Calculated properties

compound & symmetry & case & method & remark & energy of substitution [eV] \\
\hline
La2W2O9 & P-1 & Y substituting for La (site 1 of 2), 1 in 4 & HSE06 hybrid DFT & - & 0.72 \\
W$_{5}$MoN$_{6}$ & P3m1 & Nb$_{W}$ center (site 5 of 5), 1 in every 20 substituted & HSE06 hybrid DFT & - & -1.29 \\
Cu$_{4}$Zn$_{3}$ & I4/mmm & Mg$_{Zn}$ center (next to 6 Cu and 8 Zn), 1 in every 15 substituted & r2SCAN+rVV10 & - & 0.10 \\
rhombohedral perovskite BiAlO$_{3}$ & - & Rh$_{Bi}$ center, 1 in every 8 substituted & DFT-LDA & doubtful: it includes the strain energy of another functional's geometry & 3.27 \\
CaRh$_{3}$GaGe & P-6m2 & Li$_{Ga}$ center, 1 in every 6 substituted & DFT (PBEsol) & - & 1.69 \\
CsCeCdSe$_{3}$ & Cmcm & Ba$_{Cs}$ center, 1 in every 6 substituted & SevenNet-0 (machine-learned potential) & - & -0.76 \\
Mo$_{3}$Co$_{3}$Al$_{2}$ & R32 & Si$_{Al}$ center, 1 in every 8 substituted & r2SCAN meta-GGA & - & 0.15 \\
YGe & Pnma & Sb$_{Ge}$ center, 1 in every 16 substituted & DFT-LDA & doubtful: it includes the strain energy of another functional's geometry & 0.16 \\